First-principles data

At the DFT-r2SCAN level, tetragonal Al₃N₂As [No. 119] shows a near-Fermi-level density of states (DOS, window half-width ≈ 0.2 eV) of 0.047 states/eV per atom, an isotropic shear modulus μ (Hill approximation) of 73.52 GPa, an isotropic Young's modulus in the Voigt–Reuss–Hill (VRH) scheme of 188.2 GPa, a single-crystal elastic constant C11 of 267.4 GPa, a single-crystal elastic constant C12 of 65.77 GPa and a single-crystal elastic constant C13 of 119.8 GPa. At the r2SCAN+D3(BJ) level, monoclinic C₆H₄Br₂O₂Se [No. 7] (pressurized to 1 GPa) shows a maximum first-shell bond length around oxygen of 1.446 angstrom and a relative change in volume ΔV/V0 of -6.756 %.